We ran HSE06 on r2SCAN geometries on a Ga atom (bonded to 4 O at 1.80 to 1.95 Å) in low-density non-crystalline InGaZnO4 (mass density 4.75 g/cm³) (undefected host, quenched structure no. 4) (remark: such values missed their lab check; a learned potential made the glass) and found that its quadrupole coupling C_Q of ⁷¹Ga is -24.2 MHz.